Simulation summary

Task: estimate the HSE06 result for a (112̄0)-oriented YCuZnAs₂ surface (space group P3m1, trigonal) (outermost layer YCuZnAs₂, subsurface YCuZnAs₂, from the bulk band edges).
Answer: conduction band minimum below the vacuum level 3.5 eV

Q: What does HSE06 give for a (011)-oriented YCuHfS₄ surface (space group Imma, orthorhombic) (outermost layer a half layer of Y, subsurface Cu, from the bulk band edges)?
A: The conduction band minimum below the vacuum level is 3.1 eV.

Q: What does r2SCAN+rVV10 give for a (001)-oriented Ba₃GeO surface (space group I4/mcm, tetragonal) (outermost layer a half layer of Ba₂O, subsurface BaGe, from the bulk band edges)?
A: The conduction band minimum below the vacuum level is 2.0 eV.

Q: What does HSE06 give for the (102) surface of MgZn3S4 (space group I-42m) (ending in MgZn3S4 over MgZn3S4, from the bulk band edges)?
A: The conduction band minimum below the vacuum level is 3.3 eV.

Task: estimate the r2SCAN+rVV10 result for the (100) surface plane of ramanite-(Rb) (RbB₅O₆(OH)₄·2H₂O) (outermost layer H, subsurface O, O (out of O₂H), OH (out of O₂H), B, B and O, from the bulk band edges).
Answer: conduction band minimum below the vacuum level 1.5 eV

Task: estimate the HSE06 result for a (111)-oriented Mg₃PdO₂(BO₃)₂ surface (space group C2/m, monoclinic) (outermost layer O, subsurface a half layer of Mg₂B₂, 2 O, O and MgPd, from the bulk band edges).
Answer: conduction band minimum below the vacuum level 4.9 eV

Q: What does HSE06 give for a (011)-oriented BaWS₄ surface (space group P2₁/c, monoclinic) (outermost layer S, subsurface S, Ba, W and S, from the bulk band edges)?
A: The conduction band minimum below the vacuum level is 4.0 eV.

Task: estimate the r2SCAN+U result for the (11-1) surface of WSi2O6 (space group C2/c) (ending in O over Si, from the bulk band edges).
Answer: conduction band minimum below the vacuum level 5.0 eV

Q: What does HSE06 give for the (01-12) surface of calcite-type ScBO3 (space group R-3c) (ending in half a plane of O over half a plane of BO, half a plane of O and Sc, from the bulk band edges)?
A: The conduction band minimum below the vacuum level is 2.9 eV.

Task: estimate the r2SCAN result for a (112̄)-oriented CaCr(PO₄)₂ surface (space group C2/m, monoclinic) (outermost layer O, subsurface O, from the bulk band edges).
Answer: conduction band minimum below the vacuum level 7.2 eV

Q: What does r2SCAN give for a (100)-oriented SrMgSi₂P₄ surface (space group I4̄, tetragonal) (outermost layer P, subsurface P and SrMgSi₂, from the bulk band edges)?
A: The conduction band minimum below the vacuum level is 4.1 eV.

Task: estimate the r2SCAN result for the (001) surface of Ba6Si2O (space group P21/c) (ending in O over 2 Ba, from the bulk band edges).
Answer: conduction band minimum below the vacuum level 1.9 eV